r2SCAN + transition-state theory with a kT/h prefactor gives a near-interface dangling-bond defect on a C atom bonded to three Si atoms, in SiO2 on the polar (0001)/(000-1) surfaces of 4H-SiC (0.8 Å into the 4H-SiC from interface 2, the C face, (000-1), of 4H-SiC against SiO2, total charge +1, reaction: C-H → bare C + H in a nearby bond) (remark: one path at one site in one model; the same calculation in HSE06 missed its lab check) a log10 of the ZPE-corrected reverse rate constant in s⁻¹ at 125 °C of 4.7 and a log10 of the ZPE-corrected reverse rate constant in s⁻¹ at 400 °C of 8.3.
r2SCAN + harmonic transition-state theory predicts that ordinary Si–O bond in the vicinity of the interface of amorphous La2O3 on amorphous SiO2 (2.7 Å into the amorphous SiO2 from interface 1, total charge 0, reaction: Si-O + a free H atom → Si• + H-O) (remark: one path at one site in one model; an end point may not be fully relaxed; may include a change elsewhere in the stack; more than one step, with one saddle converged; only H's modes are counted, with one too many at the saddle; no tunnelling; not checked against measurements) has a kinetic isotope effect on the reverse rate constant, kH/kD, at 125 °C of 1.1 and a kinetic isotope effect on the reverse rate constant, kH/kD, at 400 °C of 1.0.
LC-ωPBE gives a threefold-coordinated Ge with a dangling bond, bonded to two Ge and one Si, near the interface of SiO2 on strain-relaxed Si0.25Ge0.75(001) (0.5 Å into the Si0.25Ge0.75 from interface 2, total charge 0, reaction: Ge• + H2 → Ge-H + H) (remark: one path at one site in one model; the released atom ends up bonded, not free; the same calculation in HSE06 missed its lab check) a transition-state energy relative to the isolated neutral dangling bond and gas-phase H2 of 1.38 eV, a formation energy of the final state from the neutral dangling bond and gas-phase H2 of -0.15 eV and a ΔE_rxn (separated reactants → separated products) of 1.10 eV.
RPBE//rev-vdW-DF2 predicts that the reaction MoH2(EtCp)2(g) + 2 NH3(g) → Mo(s) + 6 C2H4(g) + 2 HCN(g) (remark: this method missed its lab check, putting depositions too far uphill) has a reaction energy (electronic) of 4.82 eV, a ΔG_rxn (200 °C, each gas at 1 bar) of 0.25 eV, a ΔG_rxn (300 °C, each gas at 1 bar) of -0.62 eV and a ΔG_rxn (400 °C, each gas at 1 bar) of -1.47 eV.
ωB97M-V/SMD//B3LYP-D4 with no outer waters predicts that aqueous-phase [MnCl2(H2O)4] (octahedral, S = 5/2) has an ε_HOMO of -8.655 eV, a lowest unoccupied molecular orbital (LUMO) energy (state may be diffuse) of 0.460 eV, an implicit solvation energy of -133.6 kJ/mol and a μ of 4.90 D.
r2SCAN with HSE06 band edges gives interstitial P in tetragonal BaTiO3 (space group P4mm) (remark: the perfect host is probably unstable at 0 K; a lower state may be missing; a charge may not be stable; a further charge may be stable) a lower end of the stable charge-state range of -1 e.
ωB97M-V/C-PCM//B3LYP-D4 with no outer waters gives the complexation reaction [MoF5(H2O)] + F⁻ ⇌ [MoF6]⁻ + H2O in aqueous solution (remark: the same calculation in ωB97M-V/SMD missed its lab check) a binding constant expressed as log10 K at 25 °C of 26.7.
HSE06 on r2SCAN geometries gives an In atom (bonded to 5 O; 3.78 Å from the defect) at an O vacancy holding two H (charge 0; as two H on metals; the missing O was bonded to 2 In and 2 Zn; nearest metals Zn at 1.9 Å, In at 2.2 Å, Zn at 2.5 Å, In at 2.5 Å and Zn at 3.0 Å) in non-crystalline In–Ga–Zn oxide with [In]:[Ga]:[Zn] = 3:1:1 (remark: such values missed their lab check, which had only other elements; a learned potential made the glass) a C_Q(¹¹⁵In) of 310 MHz.
RPBE gives zirconium at a substitutional site (Zr_{Ti}) in hexagonal close-packed titanium (remark: the same calculation in PBEsol missed its lab check) a defect relaxation volume of 6.2 Å³, a rate of change of formation energy with (001) in-plane biaxial tensile strain of -52 meV/% and a strain derivative of the defect formation energy under uniaxial tension along [100] of -16 meV/%.
r2SCAN-D4//ωB97X-D3(BJ) gives the gas-phase dissociative electron attachment e⁻ + MoCl(NCMe)2 → Mo(NCMe)2⁻ + Cl (NCMe: acetonitrile) (remark: not checked against measurements) a thermochemical threshold at 0 K of 3.41 eV.
DFT-PBEsol gives the polar Pca2₁ phase of ZrO2 with 3.12 cat.% Zn and compensating vacancies on 1.56% of O sites (single-domain (111) epitaxial film at -2% in-plane biaxial strain, single Zr31ZnO63 SQS, 1 ∥ long axis, 3 ∥ polarization defined relative to the fluorite phase) (remark: not checked against measurements) a piezoelectric stress coefficient e33 of -2.07 C/m², a piezoelectric stress coefficient e31 of -1.26 C/m², a piezoelectric stress coefficient e32 of -2.05 C/m², a piezoelectric stress coefficient e15 of -0.19 C/m² and a piezoelectric stress coefficient e24 of 0.73 C/m².
ωB97X-D3(BJ) predicts that gaseous RhF2(NH2)⁺ (quartet, cation of: amidodifluororhodium) (remark: a ground state's spin is unsure) has a smallest rhodium–fluorine internuclear separation (central atom to ligand) of 1.787 angstrom, a longest center-to-ligand Rh–F distance of 1.799 angstrom, a Rh–N distance of 1.918 angstrom, a F–Rh–F angle of 172 degrees, a smallest angle subtended at rhodium by its fluorine and nitrogen neighbours of 87 degrees and a θ_max(F–Rh–N) of 101 degrees.
PBEsol + Landauer transport gives interstitial O at the asymmetric 70° grain boundary (10 -6 -4 1)/(8 -6 -2 -9) in hcp Ru (site ranked 26 of 137 from the most stable by a learned potential, 0.99 solute atoms per nm²) (remark: the same calculation in r2SCAN missed its lab check on pure metals' clean boundaries) a RA_doped − RA_clean of 0.107 fΩ m², an AR of 0.870 fΩ m², a mean probability of electron backscattering into the (10 -6 -4 1) grain for incidence from that grain of 55.0 %, a mean probability of electron backscattering into the (8 -6 -2 -9) grain for incidence from that grain of 60.5 % and a Landauer conductance per unit area of 0.6639 ×10¹⁵ S/m².
PBEsol ΔSCF on r2SCAN+rVV10 geometries gives a C atom (in C2H3O; bonded to 3 H and C) of reacted acetic acid (split into C2H3O (on Ta) and OH (on Ta)) on clean (100) facet of the cubic polymorph of TaN (distorted structure) (at a coverage of 0.65/nm²) (remark: its lab check passed, but had no case like this; the thin slab distorts; the surface is metastable, as it has a lower form; the slab is probably too thin, so it may be 0.4 eV off; other products may be lower) a C 1s binding energy (referenced to the Fermi level, calibrated to one measured line) of 284.94 eV.
PBEsol (partly with r2SCAN force constants) + T-matrix and Boltzmann transport gives zinc incorporated on the gallium sublattice (Zn_{Ga}) in gallium antimonide-I (charge state -1, free-carrier scattering neglected, defect concentration 1 × 10²⁰ cm⁻³) (remark: the same calculation in r2SCAN missed its lab check on dopants that give free carriers; the defect's scattering is probably a little low; the host's gap nearly or wholly closes in this functional) a κL reduction at 300 K of 9.0 % and an increase in inverse thermal conductivity at 300 K of 3.3 m K/kW.
r2SCAN-D4//ωB97X-D3(BJ) predicts that the gas-phase dissociative electron attachment e⁻ + RuO2Cl2 → RuOCl2 + O⁻ (remark: not checked against measurements; a ground state's spin is unsure) has a thermochemical threshold at 0 K of 2.75 eV.
r2SCAN+rVV10 predicts that a short-circuited Ir(111)/wurtzite Zn0.67Mg0.33O(0001)/Ir(111) capacitor (8 cation planes thick, ordered alloy with zigzag chains of the rarer cation, fcc Ir strained to fit the film, abrupt single-domain model, at the interface that the polarization points toward) (remark: not checked against measurements) has a distance between the film's outermost cation plane and the first electrode plane of 2.43 angstrom, an electrode rumpling (first atomic layer) of 0.08 angstrom, an areal charge density σ of the nearer electrode half from Bader analysis of -2.58 e/nm², an average Bader charge per O atom in the film's outermost O layer of -1.39 e and a Δz_max of the film's O beyond its outermost cations of -0.69 angstrom.
r2SCAN (VASP) gives one C atom replacing Si at a (6,2) stacking fault (double Shockley type) on the (0001) plane of silicon carbide (space group P63mc) (polytype 4H, Zhdanov numbers along the outward normal of the Si face, net charge 0) a relaxation volume at a bulk-like site far from the fault plane of -9.7 Å³.
DD-RSH-CAM predicts that hydrogen in an interstitial position (H_{i}) in Aurivillius-phase strontium bismuth tantalate (space group Cmc21) (remark: a lower state may be missing; this method missed its lab check) has a (+/-) defect level above the top of the valence band of 4.35 eV and a (+/-) defect level below the bottom of the conduction band of 0.12 eV.
r2SCAN+rVV10 predicts that hydroxylated monoclinic HfO2 (001) surface with 7.6 bridging OH/nm², after uptake of 3.8 HF/nm² (A = 1.05 nm² per surface cell) (remark: from a provisional projection) has an avg. ICOHP (O–Hf back bonds, intact), before modification, surface O binding 1 added H of -6.67 eV and a mean ICOHP of remaining oxygen–hafnium back bonds after the modification at surface O attached to 1 added H of -4.44 eV.
DFT-r2SCAN predicts that a Ga atom (neighbours O at 1.78, 1.80 and 1.86 Å; nearest metal Zn at 2.88 Å; 1.83 Å from the defect) at an O vacancy (charge +1; the missing O was bonded to 1 Ga and 3 Zn; nearest metals Ga at 1.8 Å, Zn at 1.9 Å, Zn at 2.1 Å, Zn at 2.6 Å and Ga at 3.1 Å) in non-crystalline In–Ga–Zn oxide with [In]:[Ga]:[Zn] = 1:3:6 (remark: not checked against measurements; a learned potential made the glass; this method's Ga and In couplings were 30 to 70% too small in two measured radicals; the isotropic part lacks core polarization; this form is never the stable one in HSE06) has a ⁶⁹Ga isotropic HFC constant of 578 MHz, a ⁶⁹Ga hyperfine tensor principal component with the smallest absolute value of 534 MHz, a ⁶⁹Ga hyperfine principal value (intermediate in magnitude) of 543 MHz and a principal value of A(⁶⁹Ga) with the largest magnitude of 658 MHz.
scalar-relativistic r2SCAN predicts that a free pair of neutral calcium and copper atoms (lowest electronic state found, relative to the separated-atom limit) (remark: not checked against measurements) has a pair interaction energy at an interatomic distance of 0.5 Å of 1080.0 eV, a pair interaction energy at an interatomic distance of 0.6 Å of 562.3 eV, a pair interaction energy at an interatomic distance of 0.7 Å of 310.6 eV, a pair interaction energy at an interatomic distance of 0.8 Å of 183.5 eV, a pair interaction energy at an interatomic distance of 0.9 Å of 113.8 eV and a pair interaction energy at an interatomic distance of 1 Å of 71.89 eV.
RPBE//rev-vdW-DF2 gives the reaction Nb(CH3)2* → Nb(CH2)(CH3)* + H* on Si-terminated NbSi2(10-12) (remark: a bond is so stretched that an adsorbate may be little more than its pieces) an activation barrier relative to the adsorbed reactant of 0.93 eV.
RPBE//r2SCAN+rVV10 gives the ligand transfer F* + SOCl2 → Cl* + SOFCl, which hands Cl to a top In atom (originally bonded to 3 O and 3 F) on fluorinated (111) surface of cubic bixbyite In2O3, 3.4 F atoms/nm² (A = 1.78 nm² per surface cell) (remark: not checked against measurements; the product has a lower form) a net reaction energy including product desorption, relative to the separated reactants of 1.25 eV and a ΔE_des of the gaseous product of -0.16 eV.
HISS gives an O vacancy occupied by two H in amorphous In-Ga-Zn oxide with In:Ga:Zn = 10:1:1 (mean over sites, EF = E_CBM, vs. ½O2 and ½H2) (remark: a learned potential made the glass; not checked against measurements) an energy required to form the defect in charge state +2 of 2.60 eV and an energy required to form the defect in charge state 0 of 3.98 eV.
CCSD(T)//ωB97X-D3(BJ) gives the formation of the Ta(O)H⁺/H⁻ ion pair in electron collisions with free Ta(O)H2 molecules (remark: not checked against measurements; some of this molecule's thresholds have a large triples correction; a ground state's spin is unsure) a thermochemical threshold at 0 K of 10.22 eV.
HSE06-D3(BJ) on r2SCAN+rVV10 geometries gives a parallel bilayer of ZrSe2 on GaSe midway between AbbA BcA and AbbA CaB stacking (stacking written from the bottom layer up, anion sites capitalized, lattice mismatch fully accommodated by strain) (remark: not checked against measurements; sensitive to the layer spacing, which this method didn't relax) a stacking energy ΔE referenced to AbbA BcA of 30.62 meV per unit cell.
ωB97M-V//PBE0-D3(BJ) gives the gas-phase reaction In(OEt)3 → In(OH)(OEt)2 + C2H4 (remark: not checked against measurements) a reaction enthalpy change, ΔH_rxn (298 K) of 52.8 kJ/mol, a Gibbs free energy of reaction at 298 K and 1 bar of 4 kJ/mol, a Gibbs free energy of reaction at 500 K and 1 bar of -32 kJ/mol and a Gibbs free energy of reaction at 700 K and 1 bar of -67 kJ/mol.
r2SCAN-D4//ωB97X-D3(BJ) gives the gas-phase ion-pair formation e⁻ + LaI2(OH) → LaI2⁺ + OH⁻ + e⁻ (remark: not checked against measurements) a thermochemical threshold at 0 K of 9.70 eV.
r2SCAN+rVV10 predicts that the reaction Si-CH3 + HCl → Si-Cl + CH4 of one molecule with one Si-CH3 bond in amorphous hydrogenated silicon carbonitride (a-SiCN:H) containing 39 at.% hydrogen (Si36N22C28H54 model) (at one 1.87 Å bond picked for a low transition state and for a low product, with the attacked Si bonded to 2 N and 2 C, and the leaving C to 3 H and 1 Si at angles of 110°, 111° and 113° to the bond, in the product) (remark: the glass is a bond-switching model) has a Bader charge on the attacked Si atom of 2.96 e and a Bader charge of the chlorine from the molecule of -0.79 e.
PBEsol ΔSCF on r2SCAN geometries gives a missing gallium atom (v_{Ga}) in CuAu-type InGaAs2 (In and Ga in alternate (001) planes (the real alloy is mostly random), charge -3, atom: In with 4 As at 2.59 to 2.66 Å, 4.1 Å from the defect) (remark: such values missed their lab check, which had only other elements; one k-point can split like atoms by about 0.3 eV) a change in indium 3d binding energy from its perfect-crystal value of -0.70 eV.
r2SCAN+rVV10 predicts that the reaction [C2H5S]* + HfCp(NMe2)3 → NMe2* + [C2H5S]Hf(C5H5)(NMe2)2 (HfCp(NMe2)3 = (cyclopentadienyl)tris(dimethylamido)hafnium) at a full inhibitor layer of diethyl sulfide (bound by Et2S → C2H5S* + C2H5*; 2.7 per nm²) on bare W(110) (1.48 nm² cell) (remark: not checked against measurements; from a constrained structure, not a true saddle) has a transition-state energy relative to the separated reactants of 1.90 eV and an activation barrier relative to the adsorbed state of 2.68 eV.